Computed values

NaBiW2O8 (space group P-1)
functional: HSE06
heat of formation: -1.97 eV/atom

Ce3O3Br2 (space group P4/nmm)
functional: r2SCAN+rVV10
heat of formation: -3.13 eV/atom

Li$_{3}$VTe$_{2}$O$_{9}$ (space group P$\bar{1}$, No. 2)
functional: r2SCAN+U
heat of formation: -1.80 eV/atom

CsFe2TeSe2 (space group Cmcm)
functional: r2SCANh
heat of formation: -0.81 eV/atom

Tl$_{2}$CdGeSe$_{4}$ (space group I$\bar{4}$2m, No. 121)
functional: HSEsol
heat of formation: -0.49 eV/atom

ZrTiSe2 (space group P-6m2)
functional: r2SCAN
heat of formation: -1.41 eV/atom

Mn4Si (space group Cmcm)
functional: r2SCAN
heat of formation: -0.19 eV/atom

α-BiB3O6 (space group C2)
functional: optB86b-vdW
heat of formation: -2.26 eV/atom

PtSbS (space group P213)
functional: r2SCAN
heat of formation: -0.46 eV/atom

CsRbO (space group P21/c)
functional: r2SCAN+rVV10
heat of formation: -1.15 eV/atom

Rb$_{2}$NaVI$_{6}$ (space group C2/m, No. 12)
functional: r2SCAN+rVV10
heat of formation: -1.24 eV/atom

MoO2-type technetium dioxide
functional: r2SCAN
heat of formation: -1.67 eV/atom
experiment: formation enthalpy -433.3 kJ/mol (298 K)

SiAs2O5 (space group P21212)
functional: PBE
heat of formation: -1.73 eV/atom

RbMn$_{2}$Cd$_{2}$P$_{3}$ (space group R3m, No. 160)
functional: r2SCAN+rVV10
heat of formation: -0.41 eV/atom

ScVCl6 (space group C2/c)
functional: r2SCAN+U+rVV10
heat of formation: -1.95 eV/atom

La$_{2}$Pt (space group P2$_{1}$/c, No. 14)
functional: r2SCAN
heat of formation: -0.89 eV/atom